Formula & Space group & Theory & Result \\
\hline
triclinic Si$_5$Ge$_7$N$_{16}$ & #1 & r²SCAN & cell length a 5.810 angstrom; unit-cell edge length b 7.995 angstrom; unit cell dimension c 8.020 angstrom \\
YCuBC & P4/nmm & r²SCAN & cell length a 3.574 angstrom; unit cell dimension c 7.891 angstrom; mass density 5.776 g/cm^3; mean NN distance 1.890 angstrom; shortest interatomic distance d$_{min}$ 1.451 angstrom \\